Calculated properties

α-cristobalite SiO2(101) with a single-silanol density of 4.9 nm⁻², band of the Hf-O stretch of OH bonded to Hf (one mode per cell) at the reacting site before the step Hf-O-H* + SiH3(NiPr2) → Hf-O-SiH3* + HNiPr2 (earlier: HfCl4 binds at O-H and loses Cl as HCl, then H2O replaces the grafted group's Cl with OH, releasing HCl (three times)), supercell cross-section 1.6 nm²
functional: GGA-PBEsol
remark: such values missed their lab check in r2SCAN+rVV10; less sure, as it couples to atoms that were held
harmonic wavenumber: 700 cm-1

otherwise H-passivated Si(001)-(2×1) surface, band of the bend of GeH bonded to Ge and two Si (2 modes per cell) at the reacting site after the step SnH4(g) → SnH3* + H* (at the two atoms of one dimer (bare Ge and bare Ge)), supercell cross-section 2.4 nm²
functional: r²SCAN+rVV10
remark: the product may have lower forms
harmonic wavenumber (intensity-weighted mean): 566 cm-1
harmonic wavenumber with D in place of H: 404 cm-1